DFT results

crystal & space group & case & expt. & theory & result \\
\hline
intermetallic Cs$_2$HgSn & P1 & - & - & r²SCAN & crystal density 5.03 g/cm3; energy relative to competing phases 32 meV/atom; cohesion energy 1.59 eV per atom \\
HfSnO4 & Pnc2 & - & - & HSE & formation energy per atom -2.63 eV per atom \\
NiAs-type BaO & P63/mmc & - & - & HSE & total magnetic moment per atom 0.00 μB per atom \\
Li$_4$BiSe$_2$Br$_3$ & R$\bar{3}$m & - & - & r2SCAN+D4 & crystal density 4.77 g/cm3; energy relative to competing phases 13 meV/atom \\
WI$_2$Br$_2$ & Cmmm & - & - & r2SCAN+U+rVV10 & formation energy per atom -0.32 eV per atom \\
sodium tantalum tungsten hydride Na$_4$Ta$_5$W$_4$H$_{12}$ & I4/mmm & - & - & r²SCAN & atomic volume 11.0 Å³/atom \\
W3CoB & Cmcm & no spin & - & r²SCAN & atomic volume 13.0 Å³/atom \\
Lu3Ga3Cr2O12 & Ia-3d & - & - & r2SCAN+U & maximum local magnetic moment 2.46 μ_B; magnetisation μ$_{0M}$ 0.00 T; energy by which FM order is favored over the best competing order -1 meV per magnetic atom \\
tetragonal RbSrCl₃ & I4mm, No. 107 & - & - & r2SCAN+rVV10 & crystal density 3.33 g/cm3; cohesion energy 3.82 eV per atom \\
LuPd2Si & Pnma & - & - & r²SCAN & calculated band gap 0.00 eV \\
Ba2CoSbO6 & C2/m & - & - & r²SCAN & total magnetic moment per atom 0.00 μB per atom \\
potassium manganese oxide KMn$_2$O$_4$ & C2/c & - & - & r2SCAN+U & maximum local magnetic moment 3.28 μ_B; magnetisation μ$_{0M}$ 0.00 T; energy by which FM order is favored over the best competing order -10 meV per magnetic atom \\
cesium chromium tin chloride CsCrSnCl$_6$ & F$\bar{4}$3m & - & - & r2SCAN+U & crystal density 3.14 g/cm3 \\
vanadium chromium hydride V$_2$CrH$_6$ & Immm & - & - & r²SCAN & maximum local magnetic moment 2.55 μ_B; magnetisation μ$_{0M}$ 0.00 T; absolute DOS spin polarization at E$_F$ 0.0 % \\
vanadium technetium chloride VTcCl$_6$ & C2 & - & - & HSE06+D3 & maximum local magnetic moment 2.08 μ_B; magnetisation μ$_{0M}$ 0.00 T \\
titanium chromium hydride TiCr$_2$H$_4$ & I4/mmm & - & - & r²SCAN & atomic volume 7.9 Å³/atom \\
EuClF & Pnma & - & - & r²SCAN & formation energy per atom -3.46 eV per atom \\
chromium gallium carbide Cr$_2$GaC & P6$_3$/mmc & - & density 6.81 g/cm³ (theoretical density from lattice parameters) & r²SCAN & crystal density 6.50 g/cm3; energy relative to competing phases -40 meV/atom; cohesion energy 4.46 eV per atom; DOS(E$_F$) 0.37 per eV per atom \\
lanthanum osmium silicide LaOs$_2$Si$_2$ & I4/mmm & ISPIN = 1 & - & r²SCAN & formation energy per atom -0.76 eV per atom \\
potassium bismuth arsenide K$_3$BiAs$_2$ & C2 & - & - & r²SCAN & total magnetic moment per atom 0.00 μB per atom \\
La3SbTe3 & Cc & - & - & r2SCAN+rVV10 & total magnetic moment per atom 0.00 μB per atom \\
(NH$_4$)$_2$S$_4$ & P2$_1$2$_1$2 & - & - & r2SCAN+rVV10 & calculated smallest direct gap 2.48 eV \\
hexagonal Na$_3$Bi & P6$_3$/mmc & - & - & r²SCAN & atomic volume 30.7 Å³/atom \\
lanthanum germanide LaGe$_2$ & P$\bar{3}$m1 & - & LaGe2 (α-ThSi2 type, I41/amd): density 7.059 g/cm³ (pycnometric) & GGA-PBEsol & crystal density 6.78 g/cm3; DOS(E$_F$) 0.65 per eV per atom \\